[Boltzmann equation in r2SCAN] orthorhombic GdAlO3, temperature: 300, grain: 20 (remark: without scattering by spins): average lattice thermal conductivity at 300 K from the Boltzmann transport equation with r2SCAN = 9.92 W m-1 K-1, 300 K lattice thermal conductivity (LTC) in the lowest-κ direction from r2SCAN Boltzmann transport calculations = 8.69 W m-1 K-1, κph anisotropy ratio (max/min, 300 K, r2SCAN-BTE) = 1.27, average lattice thermal conductivity at 300 K for a grain size of 20 nm (r2SCAN) = 3.79 W m-1 K-1
[Boltzmann equation in r2SCAN] SnV2O6 (P42/mnm), temperature: 300 (remark: without scattering by spins): average lattice thermal conductivity at 300 K from the Boltzmann transport equation with r2SCAN = 6.15 W m-1 K-1, r2SCAN phonon thermal conductivity κph in the direction of poorest heat conduction at 300 K = 5.88 W m-1 K-1, lattice thermal conductivity anisotropy κ_max/κ_min at 300 K (r2SCAN) = 1.07
[Boltzmann equation in r2SCAN] copper magnesium indium telluride (CuMgInTe3) (Cc, no. 9), temperature: 300, grain: 20: average lattice thermal conductivity at 300 K from the Boltzmann transport equation with r2SCAN = 5.44 W m-1 K-1, 300 K lattice thermal conductivity (LTC) in the lowest-κ direction from r2SCAN Boltzmann transport calculations = 4.90 W m-1 K-1, κph anisotropy ratio (max/min, 300 K, r2SCAN-BTE) = 1.18, mean relative phonon linewidth at 300 K (BTE, r2SCAN) = 1.42 %, proportion of κL due to wave-like phonon tunnelling at 300 K (Boltzmann equation, r2SCAN) = 1.40 %, average lattice thermal conductivity at 300 K for a grain size of 20 nm (r2SCAN) = 1.32 W m-1 K-1
[Boltzmann equation in r2SCAN] Co-V-Al compound Co2VAl (Fm-3m, no. 225), temperature: 300 (remark: without scattering by electrons or spins; metallic, and in good metals electrons carry most of the heat; the lattice part leaves out scattering by electrons, so may be too high): average lattice thermal conductivity at 300 K from the Boltzmann transport equation with r2SCAN = 40.53 W m-1 K-1, 300 K lattice thermal conductivity (LTC) in the lowest-κ direction from r2SCAN Boltzmann transport calculations = 40.53 W m-1 K-1, κph anisotropy ratio (max/min, 300 K, r2SCAN-BTE) = 1.00
[Boltzmann equation in r2SCAN] Cu2MgSiSe4 (Pmn21): average lattice thermal conductivity at 300 K from the Boltzmann transport equation with r2SCAN = 3.52 W m-1 K-1, 300 K lattice thermal conductivity (LTC) in the lowest-κ direction from r2SCAN Boltzmann transport calculations = 3.08 W m-1 K-1, κph anisotropy ratio (max/min, 300 K, r2SCAN-BTE) = 1.21, mean relative phonon linewidth at 300 K (BTE, r2SCAN) = 2.35 %, proportion of κL due to wave-like phonon tunnelling at 300 K (Boltzmann equation, r2SCAN) = 3.63 %
[Boltzmann equation in r2SCAN] Al2GeSe (P-4m2), temperature: 300: average lattice thermal conductivity at 300 K from the Boltzmann transport equation with r2SCAN = 22.80 W m-1 K-1, r2SCAN phonon thermal conductivity κph in the direction of poorest heat conduction at 300 K = 21.35 W m-1 K-1, lattice thermal conductivity anisotropy κ_max/κ_min at 300 K (r2SCAN) = 1.1, mean fractional phonon linewidth ⟨Γ/ω⟩ at T = 300 K from r²SCAN = 0.9 %, proportion of κL due to wave-like phonon tunnelling at 300 K (Boltzmann equation, r2SCAN) = 0.24 %
[Boltzmann equation in r2SCAN] Cu2ZnSnTe3Se (P1, no. 1), temperature: 300: average lattice thermal conductivity at 300 K from the Boltzmann transport equation with r2SCAN = 7.29 W m-1 K-1, r2SCAN phonon thermal conductivity κph in the direction of poorest heat conduction at 300 K = 6.92 W m-1 K-1, lattice thermal conductivity anisotropy κ_max/κ_min at 300 K (r2SCAN) = 1.09, mean fractional phonon linewidth ⟨Γ/ω⟩ at T = 300 K from r²SCAN = 1.5 %, proportion of κL due to wave-like phonon tunnelling at 300 K (Boltzmann equation, r2SCAN) = 1.19 %
[Boltzmann equation in r2SCAN+rVV10] WSeS (Pnma, no. 62), temperature: 300: average lattice thermal conductivity at 300 K from the Boltzmann transport equation with r2SCAN = 48.19 W m-1 K-1, 300 K lattice thermal conductivity (LTC) in the lowest-κ direction from r2SCAN Boltzmann transport calculations = 2.41 W m-1 K-1, κph anisotropy ratio (max/min, 300 K, r2SCAN-BTE) = 33.29, mean relative phonon linewidth at 300 K (BTE, r2SCAN) = 0.18 %, proportion of κL due to wave-like phonon tunnelling at 300 K (Boltzmann equation, r2SCAN) = 0.06 %
[Boltzmann equation in r2SCAN+rVV10] CdGa4As4S (I-4, no. 82), temperature: 300: average lattice thermal conductivity at 300 K from the Boltzmann transport equation with r2SCAN = 6.97 W m-1 K-1, lattice thermal conductivity along the least conductive direction at 300 K (dispersion-corrected r2SCAN) = 6.73 W m-1 K-1, κph anisotropy ratio (max/min, 300 K, r2SCAN-BTE) = 1.05, mean relative phonon linewidth at 300 K (BTE, r2SCAN) = 1.21 %, proportion of κL due to wave-like phonon tunnelling at 300 K (Boltzmann equation, r2SCAN) = 1.97 %
[Boltzmann equation in r2SCAN] Zn8TeSe7 (F-43m, no. 216): average lattice thermal conductivity at 300 K from the Boltzmann transport equation with r2SCAN = 13.54 W m-1 K-1, 300 K lattice thermal conductivity (LTC) in the lowest-κ direction from r2SCAN Boltzmann transport calculations = 13.54 W m-1 K-1, κph anisotropy ratio (max/min, 300 K, r2SCAN-BTE) = 1.00, mean relative phonon linewidth at 300 K (BTE, r2SCAN) = 0.97 %
[Boltzmann equation in r2SCAN] stannite Cu2ZnGeS4 (I-42m, no. 121), temperature: 300: average lattice thermal conductivity at 300 K from the Boltzmann transport equation with r2SCAN = 9.48 W m-1 K-1, 300 K lattice thermal conductivity (LTC) in the lowest-κ direction from r2SCAN Boltzmann transport calculations = 8.86 W m-1 K-1, κph anisotropy ratio (max/min, 300 K, r2SCAN-BTE) = 1.11, mean relative phonon linewidth at 300 K (BTE, r2SCAN) = 2.37 %, proportion of κL due to wave-like phonon tunnelling at 300 K (Boltzmann equation, r2SCAN) = 1.66 %
[Boltzmann equation in r2SCAN+rVV10] calcium scandium telluride (CaSc2Te4) (C2/m, no. 12), temperature: 300: average lattice thermal conductivity at 300 K from the Boltzmann transport equation with r2SCAN = 3.69 W m-1 K-1, 300 K lattice thermal conductivity (LTC) in the lowest-κ direction from r2SCAN Boltzmann transport calculations = 2.25 W m-1 K-1, κph anisotropy ratio (max/min, 300 K, r2SCAN-BTE) = 2.24, mean relative phonon linewidth at 300 K (BTE, r2SCAN) = 1.72 %, proportion of κL due to wave-like phonon tunnelling at 300 K (Boltzmann equation, r2SCAN) = 3.09 %
[Boltzmann equation in r2SCAN+rVV10] MgInAlS4 (P4122), temperature: 300: average lattice thermal conductivity at 300 K from the Boltzmann transport equation with r2SCAN = 6.37 W m-1 K-1, 300 K lattice thermal conductivity (LTC) in the lowest-κ direction from r2SCAN Boltzmann transport calculations = 6.27 W m-1 K-1, κph anisotropy ratio (max/min, 300 K, r2SCAN-BTE) = 1.05, mean relative phonon linewidth at 300 K (dispersion-corrected r2SCAN) = 1.6 %, off-diagonal share of the phonon thermal conductivity at 300 K (r2SCAN including dispersion interactions) = 6.04 %
[Boltzmann equation in r2SCAN] potassium thorium oxide (K4ThO4) (P-1, no. 2), temperature: 300: average lattice thermal conductivity at 300 K from the Boltzmann transport equation with r2SCAN = 1.16 W m-1 K-1, r2SCAN phonon thermal conductivity κph in the direction of poorest heat conduction at 300 K = 1.02 W m-1 K-1, κph anisotropy ratio (max/min, 300 K, r2SCAN-BTE) = 1.31, mean relative phonon linewidth at 300 K (BTE, r2SCAN) = 6.21 %, proportion of κL due to wave-like phonon tunnelling at 300 K (Boltzmann equation, r2SCAN) = 27.90 %
[Boltzmann equation in r2SCAN] Cu2BeSiTe4 (I-4, no. 82), temperature: 300: average lattice thermal conductivity at 300 K from the Boltzmann transport equation with r2SCAN = 11.18 W m-1 K-1, 300 K lattice thermal conductivity (LTC) in the lowest-κ direction from r2SCAN Boltzmann transport calculations = 11.09 W m-1 K-1, κph anisotropy ratio (max/min, 300 K, r2SCAN-BTE) = 1.02, mean relative phonon linewidth at 300 K (BTE, r2SCAN) = 0.94 %, proportion of κL due to wave-like phonon tunnelling at 300 K (Boltzmann equation, r2SCAN) = 0.51 %
[Boltzmann equation in r2SCAN] 14H-SiC, temperature: 300, grain: 1: average lattice thermal conductivity at 300 K from the Boltzmann transport equation with r2SCAN = 339.20 W m-1 K-1, mean relative phonon linewidth at 300 K (BTE, r2SCAN) = 0.14 %, proportion of κL due to wave-like phonon tunnelling at 300 K (Boltzmann equation, r2SCAN) = 0.52 %, average lattice thermal conductivity at 300 K for a grain size of 1 nm (BTE, r2SCAN) = 3.27 W m-1 K-1 [observed: SiC (α, P63mc): thermal conductivity 490 W/(m K) (300 K)]
[Boltzmann equation in r2SCAN+rVV10] strontium tin telluride (SrSn3Te4) (R-3m, no. 166), temperature: 300: average lattice thermal conductivity at 300 K from the Boltzmann transport equation with r2SCAN = 0.99 W m-1 K-1, 300 K lattice thermal conductivity (LTC) in the lowest-κ direction from r2SCAN Boltzmann transport calculations = 0.86 W m-1 K-1, κph anisotropy ratio (max/min, 300 K, r2SCAN-BTE) = 1.21, mean relative phonon linewidth at 300 K (BTE, r2SCAN) = 6.08 %, proportion of κL due to wave-like phonon tunnelling at 300 K (Boltzmann equation, r2SCAN) = 35.70 %
[Boltzmann equation in r2SCAN] ScInS3 (I41/amd), temperature: 300, grain: 50: average lattice thermal conductivity at 300 K from the Boltzmann transport equation with r2SCAN = 3.70 W m-1 K-1, 300 K lattice thermal conductivity (LTC) in the lowest-κ direction from r2SCAN Boltzmann transport calculations = 3.25 W m-1 K-1, κph anisotropy ratio (max/min, 300 K, r2SCAN-BTE) = 1.21, mean relative phonon linewidth at 300 K (BTE, r2SCAN) = 1.92 %, proportion of κL due to wave-like phonon tunnelling at 300 K (Boltzmann equation, r2SCAN) = 7.88 %, average lattice thermal conductivity at 300 K for a grain size of 50 nm (r2SCAN) = 1.5 W m-1 K-1
[Boltzmann equation in r2SCAN] MgCdSeS (Pca2_1, no. 29), temperature: 300: average lattice thermal conductivity at 300 K from the Boltzmann transport equation with r2SCAN = 4.89 W m-1 K-1, r2SCAN phonon thermal conductivity κph in the direction of poorest heat conduction at 300 K = 4.31 W m-1 K-1, κph anisotropy ratio (max/min, 300 K, r2SCAN-BTE) = 1.37, mean relative phonon linewidth at 300 K (BTE, r2SCAN) = 1.36 %, proportion of κL due to wave-like phonon tunnelling at 300 K (Boltzmann equation, r2SCAN) = 2.61 %
[Boltzmann equation in r2SCAN+rVV10] MgHgTe2 (I-42d), temperature: 300: average lattice thermal conductivity at 300 K from the Boltzmann transport equation with r2SCAN = 0.67 W m-1 K-1, lattice thermal conductivity along the least conductive direction at 300 K (dispersion-corrected r2SCAN) = 0.664 W m-1 K-1, κph anisotropy ratio (max/min, 300 K, r2SCAN-BTE) = 1.03, mean relative phonon linewidth at 300 K (BTE, r2SCAN) = 5.00 %, proportion of κL due to wave-like phonon tunnelling at 300 K (Boltzmann equation, r2SCAN) = 12.76 %
[Boltzmann equation in r2SCAN] indium gallium oxide (In3GaO6) (R3, no. 146), temperature: 300: average lattice thermal conductivity at 300 K from the Boltzmann transport equation with r2SCAN = 10.65 W m-1 K-1, 300 K lattice thermal conductivity (LTC) in the lowest-κ direction from r2SCAN Boltzmann transport calculations = 10.40 W m-1 K-1, κph anisotropy ratio (max/min, 300 K, r2SCAN-BTE) = 1.04, mean relative phonon linewidth at 300 K (BTE, r2SCAN) = 2.07 %, proportion of κL due to wave-like phonon tunnelling at 300 K (Boltzmann equation, r2SCAN) = 3.34 %
[Boltzmann equation in r2SCAN] strontium calcium phosphide (SrCaP2) (P-62m, no. 189), temperature: 300, grain: 20: average lattice thermal conductivity at 300 K from the Boltzmann transport equation with r2SCAN = 3.59 W m-1 K-1, 300 K lattice thermal conductivity (LTC) in the lowest-κ direction from r2SCAN Boltzmann transport calculations = 3.53 W m-1 K-1, κph anisotropy ratio (max/min, 300 K, r2SCAN-BTE) = 1.05, mean relative phonon linewidth at 300 K (BTE, r2SCAN) = 2.00 %, proportion of κL due to wave-like phonon tunnelling at 300 K (Boltzmann equation, r2SCAN) = 6.00 %, average lattice thermal conductivity at 300 K for a grain size of 20 nm (r2SCAN) = 1.54 W m-1 K-1
[Boltzmann equation in r2SCAN] Cu2MgSiTe4 (I-42m, no. 121), temperature: 300, grain: 20: average lattice thermal conductivity at 300 K from the Boltzmann transport equation with r2SCAN = 6.14 W m-1 K-1, 300 K lattice thermal conductivity (LTC) in the lowest-κ direction from r2SCAN Boltzmann transport calculations = 5.23 W m-1 K-1, κph anisotropy ratio (max/min, 300 K, r2SCAN-BTE) = 1.26, mean relative phonon linewidth at 300 K (BTE, r2SCAN) = 1.19 %, proportion of κL due to wave-like phonon tunnelling at 300 K (Boltzmann equation, r2SCAN) = 1.10 %, average lattice thermal conductivity at 300 K for a grain size of 20 nm (BTE, r2SCAN) = 1.53 W m-1 K-1
[Boltzmann equation in r2SCAN] Ga3SiCN3 (P3m1, no. 156), temperature: 300: average lattice thermal conductivity at 300 K from the Boltzmann transport equation with r2SCAN = 159.60 W m-1 K-1, r2SCAN phonon thermal conductivity κph in the direction of poorest heat conduction at 300 K = 119.8 W m-1 K-1, κph anisotropy ratio (max/min, 300 K, r2SCAN-BTE) = 1.50, mean relative phonon linewidth at 300 K (BTE, r2SCAN) = 0.20 %, proportion of κL due to wave-like phonon tunnelling at 300 K (Boltzmann equation, r2SCAN) = 0.00 %